First-principles data

At the r2SCAN level, one extra H2O molecule (intact or dissociated into two OH groups) in amorphous In-Ga-Zn-O (In:Ga:Zn = 1:1:4) (charge 0, as two hydroxyls, with O bonded to In at 2.12 Å, In at 2.23 Å, and O bonded to Zn at 1.97 Å, In at 2.20 Å, Zn at 2.43 Å) (remark: a learned potential made the glass) shows a highest harmonic wavenumber of the defect's atoms, with the host held of 3762 cm-1 and a mean Bader charge of that O of -1.27 e. At the HISS level, F on O's site in amorphous InGaZnO4 (cooled at 270 K/ps) (at an O site originally bonded to Ga at 1.82 Å, In at 2.14 Å, In at 2.32 Å, Fermi level at the conduction band minimum, against ½F2 and ½O2) (remark: a learned potential made the glass; not checked against measurements; one site in one model) shows a formation energy (charge +1) of -0.48 eV and a formation energy (charge -1) of 0.40 eV. According to optB88-vdW//r2SCAN+rVV10, the reaction Ru(tmm)(CO)3 → Ru(tmm)(CO)2* + CO (Ru(tmm)(CO)3 = tricarbonyl(trimethylenemethane)ruthenium) at a full inhibitor layer of butylphosphonic acid (bound by BuPO3H2 + OH* → PC4H10O3* + H2O; 0.7 per nm²) on methylated amorphous SiO2 as a model for SiOCH, with 2.8 Si–CH3 nm⁻² and 1.4 OH nm⁻² (lateral cell area: 1.45 nm²) (remark: not checked against measurements; one patch of a glass that a learned potential made; the slab may have a lower form) has a transition-state energy (relative to the separated reactants) of 1.01 eV, an activation barrier (from the adsorbed state) of 1.79 eV, a shift of the transition-state energy by the inhibitor (inhibited less uninhibited surface, each at its best site) of 0.06 eV, a reaction energy (from the separated reactants to the adsorbed products) of 0.95 eV and a reaction energy (from the separated reactants to the separated products) of 1.18 eV. According to HSE06, nitrogen replacing oxygen in rutile GeO2 in P42/mnm has a distance from the N atom to its nearest neighbour, Ge (charge 0) of 1.91 Å, a displacement of the N atom from the lattice site (charge 0) of 0.02 Å, a distance from the N atom to its nearest neighbour, Ge (charge -1) of 1.82 Å and a displacement of the N atom from the lattice site (charge -1) of 0.00 Å. At the PBEsol ΔSCF on r2SCAN+rVV10 geometries level, a surface Mo atom (bonded to 10 Mo, and to N and C of the adsorbate; 0.1 Å above the adsorbate-free surface's top heavy atom) beside the adsorbed product of the step NMe2* → MeN=CH2* + H* (earlier: NMe2 is adsorbed alone) on uncovered (110) face of molybdenum (0.89 nm⁻² coverage) (remark: its lab check passed, but had no case like this; the product may have lower forms) shows a core-level Mo 3d5/2 binding energy (from the Fermi level, calibrated to one measured line) of 227.88 eV and a core-level Mo 3d5/2 binding-energy shift (relative to the substrate's own line) of -0.01 eV. According to transition-state theory on r2SCAN+rVV10, bis(diethylamino)silane adsorbed on clean (0001) facet of Ru (lateral cell area: 1.57 nm²) has a Arrhenius activation energy of molecular desorption (250 °C) of 1.62 eV, a log10 of the prefactor of molecular desorption in s⁻¹ (250 °C) of 19.3, a log10 of the rate constant of molecular desorption in s⁻¹ (150 °C) of 0.1, a log10 of the rate constant of molecular desorption in s⁻¹ (250 °C) of 3.8, a log10 of the rate constant of molecular desorption in s⁻¹ (350 °C) of 6.2 and a log10 of the rate constant of molecular desorption in s⁻¹ (450 °C) of 8.0. At the optB88-vdW//rev-vdW-DF2 level, the reaction Ti(NH2)I2* → Ti(NH)I2* + H* on N/Ti-terminated TiN(100) (remark: the same calculation in rev-vdW-DF2 missed its lab check) shows an activation barrier from the adsorbed reactant of 1.01 eV. According to TASK, missing O atom with 2 H atoms added, near the boundary of amorphous Al2O3 on amorphous InGaZnO4 (d_int = 2.5 Å (in a-InGaZnO4, from interface #2)) (remark: one site in one model; the passivant doesn't stay bonded at the defect; includes a wider rearrangement of the stack; an unsure charge correction; the same calculation in HSE06 missed its lab check) has a transition level above valence band of amorphous InGaZnO4 (+4/+2) of 1.33 eV. At the rev-vdW-DF2 with HSE06 band edges level, aluminum replacing silicon in ZrSiO4 in I41/amd (each chemical potential set to the energy per atom of the pure element) (remark: not checked against measurements) shows a formation energy with Fermi level in mid gap of 0.57 eV and a most stable charge with Fermi level in mid gap of -1 e. At the DD-PBE0 on HSE06 geometries level, N on O's site in rutile SnO2 in P42/mnm (charge +3, spin 1, about C1 symmetry, nucleus: O with 1 N at 1.27 Å and 2 Sn at 2.30 to 2.31 Å, 1.27 Å from the atom with the most spin) (remark: this charge is never the stable one) shows an isotropic ¹⁷O hyperfine coupling a of -20.2 MHz, an axial ¹⁷O hyperfine coupling b (A∥ = a + 2b) of 20.4 MHz, a quadrupole coupling eQVzz/h of ¹⁷O of -8.47 MHz and a net spin on the atom (in its Voronoi cell) of 0.449 electrons. At the PBEsol on HSE06 geometries level, interstitial hafnium in monoclinic HfO2 (charge +1, spin 1/2, about C1 symmetry, nucleus: O with 4 Hf at 2.11 to 2.25 Å, 3.35 Å from the atom with the most spin) shows an isotropic ¹⁷O hyperfine coupling a of -12.6 MHz, an axial ¹⁷O hyperfine coupling b (A∥ = a + 2b) of -3.21 MHz, a quadrupole coupling eQVzz/h of ¹⁷O of -0.88 MHz and a net spin on the atom (in its Voronoi cell) of 0.047 electrons. At the scalar-relativistic r2SCAN level, an isolated system of one neutral scandium atom and one neutral molybdenum atom (screened-to-unscreened ratio of the internuclear potential, for the lowest state found) (remark: not checked against measurements) shows a screening function (2 Å apart) of -0.000224.